First-principles data

* tetragonal Li$_{5}$Cd$_{4}$SnSb$_{3}$ (P-42m), (111) surface: r2SCAN meta-GGA (remark: may be polar) specific surface energy 0.5 J/m²